Computed values

Q: What does r2SCAN+SOC give for HfZr4C4 [I4/m] (remark: doubtful: it includes the strain energy of another functional's geometry)?
A: The heat of formation is -1.0 eV atom⁻¹.

Task: estimate the DFT (PBEsol) result for Y3ScGeBiTe2 [Pm].
Answer: heat of formation -1.2 eV atom⁻¹

Q: What does HSE06 hybrid DFT give for Ag substituting for Bi (next to 1 Bi and 3 Pd) in PtPd3Bi8 [R-3] (1 in 16)?
A: The DOS within ~0.4 eV of EF is 0.366 states/eV per atom.

Q: What does HSE06 hybrid DFT give for SrAu2Ag2(100) [I4/mmm] (8.3 Å thick film)?
A: The WF is 3.4 eV.

Task: estimate the DFT (PBEsol) result for GdAl2Si2(11-20) [P-3m1] (6.3 Å thick film).
Answer: mean distance to the closest neighbouring atom 2.566 Å, slab thickness between the outermost nuclei 4.470 Å and min. internuclear distance 2.474 Å

Q: What does r2SCAN+rVV10 give for a 2D slab of CoTeBr [Pmmn] (2 layers thick)?
A: The DOS within ~0.2 eV of EF is 0.288 states/eV per atom, the spin polarization around the Fermi energy is 11.82 % and the maximum spin magnetic moment on a single atom is 0.341 Bohr magnetons.

Q: What does HSE12s give for Sn5GeSe6(010) [C2/m] (18.7 Å thick film) (remark: doubtful: it includes the strain energy of another functional's geometry)?
A: The surface formation energy is 0.2 J m⁻².

Task: estimate the r2SCAN meta-GGA result for ErAuSn(10-10) [P6_3mc] (4.0 Å thick film).
Answer: spin polarization around the Fermi energy -45.15 % and maximum spin magnetic moment on a single atom 2.713 Bohr magnetons